Simulation summary

## an isolated pair of neutral Kr and Ta atoms, lowest electronic state found, spin-unrestricted
scalar-relativistic CCSD(T) results
remark: unlike r2SCAN's
net number of unpaired spins (2.2 Å apart): 3
net number of unpaired spins (2.4 Å apart): 3

## free pair of neutral carbon and argon atoms, spin-polarized (unrestricted), lowest state found
scalar-relativistic MP2 results
remark: unlike r2SCAN's
net number of unpaired spins (0.1 Å apart): 2

## free pair of neutral neon and xenon atoms, spin-polarized (unrestricted), lowest state found
scalar-relativistic r²SCAN results
net number of unpaired spins (0.5 Å apart): 2
net number of unpaired spins (0.6 Å apart): 0.00
net number of unpaired spins (0.7 Å apart): 0.00
net number of unpaired spins (0.8 Å apart): 0.00
net number of unpaired spins (0.9 Å apart): 0.00
net number of unpaired spins (1 Å apart): 0.00

## free pair of neutral sodium and xenon atoms, spin-polarized (unrestricted), lowest state found
scalar-relativistic r²SCAN results
remark: the basis may hold a barely bound electron too tightly
net number of unpaired spins (0.35 Å apart): 1

## free pair of neutral rubidium and thallium atoms, spin-polarized (unrestricted), lowest state found
scalar-relativistic r²SCAN results
net number of unpaired spins (0.8 Å apart): 2
net number of unpaired spins (0.9 Å apart): 2
net number of unpaired spins (1 Å apart): 2
net number of unpaired spins (1.1 Å apart): 2
net number of unpaired spins (1.2 Å apart): 2
net number of unpaired spins (1.3 Å apart): 2

## free pair of neutral aluminum and chromium atoms, spin-polarized (unrestricted), lowest state found
scalar-relativistic r²SCAN results
net number of unpaired spins (1.3 Å apart): 3
net number of unpaired spins (2.4 Å apart): 5

## free pair of neutral arsenic and mercury atoms, spin-polarized (unrestricted), lowest state found
scalar-relativistic r²SCAN results
remark: spin-contaminated, so the true ground state's may differ
net number of unpaired spins (0.35 Å apart): 1

## free pair of neutral potassium and zirconium atoms, spin-polarized (unrestricted), lowest state found
scalar-relativistic MP2 results
remark: unlike r2SCAN's
net number of unpaired spins (0.8 Å apart): 1
net number of unpaired spins (0.9 Å apart): 1
net number of unpaired spins (1 Å apart): 1
net number of unpaired spins (1.2 Å apart): 3

## free pair of neutral phosphorus and xenon atoms, spin-polarized (unrestricted), lowest state found
scalar-relativistic r²SCAN results
net number of unpaired spins (0.6 Å apart): 3
net number of unpaired spins (0.7 Å apart): 3
net number of unpaired spins (0.8 Å apart): 3
net number of unpaired spins (0.9 Å apart): 3
net number of unpaired spins (1 Å apart): 1
net number of unpaired spins (1.1 Å apart): 1

## an isolated pair of neutral Zr and Ru atoms, lowest electronic state found, spin-unrestricted
scalar-relativistic r²SCAN results
net number of unpaired spins (0.3 Å apart): 2
net number of unpaired spins (0.35 Å apart): 0.00
net number of unpaired spins (0.45 Å apart): 2
net number of unpaired spins (0.5 Å apart): 2
net number of unpaired spins (0.6 Å apart): 2
net number of unpaired spins (0.7 Å apart): 2

## free pair of neutral boron and magnesium atoms, spin-polarized (unrestricted), lowest state found
scalar-relativistic CCSD(T) results
remark: unlike r2SCAN's
net number of unpaired spins (0.25 Å apart): 1

## an isolated pair of neutral Ru and Re atoms, lowest electronic state found, spin-unrestricted
scalar-relativistic Hartree-Fock results
remark: unlike r2SCAN's
net number of unpaired spins (0.8 Å apart): 5
net number of unpaired spins (0.9 Å apart): 5
net number of unpaired spins (1 Å apart): 5
net number of unpaired spins (1.1 Å apart): 5
net number of unpaired spins (1.2 Å apart): 5
net number of unpaired spins (1.8 Å apart): 1

## an isolated pair of neutral Al and La atoms, lowest electronic state found, spin-unrestricted
scalar-relativistic r²SCAN results
net number of unpaired spins (2.2 Å apart): 0.00
net number of unpaired spins (2.4 Å apart): 4

## free pair of neutral helium and iridium atoms, spin-polarized (unrestricted), lowest state found
scalar-relativistic r²SCAN results
net number of unpaired spins (0.35 Å apart): 1
net number of unpaired spins (0.4 Å apart): 1
net number of unpaired spins (0.45 Å apart): 1
net number of unpaired spins (0.5 Å apart): 1
net number of unpaired spins (0.6 Å apart): 1
net number of unpaired spins (0.7 Å apart): 1

## free pair of neutral bromine and molybdenum atoms, spin-polarized (unrestricted), lowest state found
scalar-relativistic r²SCAN results
remark: spin-contaminated, so the true ground state's may differ
net number of unpaired spins (0.3 Å apart): 3

## an isolated pair of neutral H and Se atoms, lowest electronic state found, spin-unrestricted
scalar-relativistic r²SCAN results
net number of unpaired spins (1.2 Å apart): 1

## free pair of neutral platinum and gold atoms, spin-polarized (unrestricted), lowest state found
scalar-relativistic ωB97M-V results
remark: unlike r2SCAN's
net number of unpaired spins (1.3 Å apart): 3

## free pair of neutral germanium and yttrium atoms, spin-polarized (unrestricted), lowest state found
scalar-relativistic r²SCAN results
net number of unpaired spins (1.4 Å apart): 1
net number of unpaired spins (1.5 Å apart): 1
net number of unpaired spins (1.6 Å apart): 1
net number of unpaired spins (1.8 Å apart): 1
net number of unpaired spins (2 Å apart): 1
net number of unpaired spins (2.2 Å apart): 1

## an isolated pair of neutral N and Br atoms, lowest electronic state found, spin-unrestricted
scalar-relativistic LDA results
remark: unlike r2SCAN's
net number of unpaired spins (0.15 Å apart): 0.00
net number of unpaired spins (0.4 Å apart): 2
net number of unpaired spins (0.6 Å apart): 0.00

## free pair of neutral cobalt and lutetium atoms, spin-polarized (unrestricted), lowest state found
scalar-relativistic ωB97M-V results
remark: unlike r2SCAN's
net number of unpaired spins (0.3 Å apart): 2

## free pair of neutral carbon and zirconium atoms, spin-polarized (unrestricted), lowest state found
scalar-relativistic r²SCAN results
net number of unpaired spins (0.125 Å apart): 2
net number of unpaired spins (0.15 Å apart): 2
net number of unpaired spins (0.2 Å apart): 2
net number of unpaired spins (0.25 Å apart): 2
net number of unpaired spins (0.3 Å apart): 4
net number of unpaired spins (0.35 Å apart): 4

## an isolated pair of neutral Nb and Pd atoms, lowest electronic state found, spin-unrestricted
scalar-relativistic CCSD(T) results
remark: unlike r2SCAN's
net number of unpaired spins (0.45 Å apart): 3
net number of unpaired spins (0.5 Å apart): 3

## free pair of neutral zinc and lutetium atoms, spin-polarized (unrestricted), lowest state found
scalar-relativistic Hartree-Fock results
remark: unlike r2SCAN's
net number of unpaired spins (2 Å apart): 1

## free pair of neutral hydrogen and titanium atoms, spin-polarized (unrestricted), lowest state found
scalar-relativistic r²SCAN results
net number of unpaired spins (0.6 Å apart): 3
net number of unpaired spins (0.9 Å apart): 3
net number of unpaired spins (1 Å apart): 3
net number of unpaired spins (1.1 Å apart): 3
net number of unpaired spins (1.2 Å apart): 3
net number of unpaired spins (1.3 Å apart): 3

## free pair of neutral boron and cesium atoms, spin-polarized (unrestricted), lowest state found
scalar-relativistic r²SCAN results
remark: spin-contaminated, so the true ground state's may differ
net number of unpaired spins (0.5 Å apart): 2

## free pair of neutral nickel and barium atoms, spin-polarized (unrestricted), lowest state found
scalar-relativistic r²SCAN results
remark: spin-contaminated, so the true ground state's may differ
net number of unpaired spins (0.6 Å apart): 0.00

## system of two uncharged Ti atoms in free space, spin-polarized (unrestricted), lowest state found
scalar-relativistic ωB97M-V results
remark: unlike r2SCAN's
net number of unpaired spins (1 Å apart): 2
net number of unpaired spins (1.1 Å apart): 2
net number of unpaired spins (1.2 Å apart): 2
net number of unpaired spins (1.3 Å apart): 2
net number of unpaired spins (1.4 Å apart): 2
net number of unpaired spins (1.5 Å apart): 2

## an isolated pair of neutral Rb and Ag atoms, lowest electronic state found, spin-unrestricted
scalar-relativistic CCSD(T) results
remark: unlike r2SCAN's
net number of unpaired spins (0.45 Å apart): 2
net number of unpaired spins (0.5 Å apart): 0.00
net number of unpaired spins (0.6 Å apart): 0.00
net number of unpaired spins (0.7 Å apart): 0.00

## an isolated pair of neutral V and Cd atoms, lowest electronic state found, spin-unrestricted
scalar-relativistic r²SCAN results
net number of unpaired spins (0.3 Å apart): 1
net number of unpaired spins (0.35 Å apart): 3
net number of unpaired spins (0.4 Å apart): 3
net number of unpaired spins (0.45 Å apart): 3
net number of unpaired spins (0.5 Å apart): 3
net number of unpaired spins (0.6 Å apart): 1

## free pair of neutral nitrogen and chromium atoms, spin-polarized (unrestricted), lowest state found
scalar-relativistic r²SCAN results
net number of unpaired spins (0.1 Å apart): 1
net number of unpaired spins (0.125 Å apart): 1
net number of unpaired spins (0.15 Å apart): 1
net number of unpaired spins (0.2 Å apart): 1
net number of unpaired spins (0.25 Å apart): 1
net number of unpaired spins (0.3 Å apart): 1

## an isolated pair of neutral Ru and Xe atoms, lowest electronic state found, spin-unrestricted
scalar-relativistic r²SCAN results
net number of unpaired spins (1.6 Å apart): 2
net number of unpaired spins (1.8 Å apart): 2
net number of unpaired spins (2 Å apart): 2
net number of unpaired spins (2.2 Å apart): 2
net number of unpaired spins (2.4 Å apart): 2
net number of unpaired spins (2.6 Å apart): 4

## free pair of neutral aluminum and cobalt atoms, spin-polarized (unrestricted), lowest state found
scalar-relativistic r²SCAN results
net number of unpaired spins (0.45 Å apart): 0.00
net number of unpaired spins (0.5 Å apart): 0.00
net number of unpaired spins (0.6 Å apart): 2
net number of unpaired spins (0.7 Å apart): 2
net number of unpaired spins (0.8 Å apart): 2
net number of unpaired spins (0.9 Å apart): 2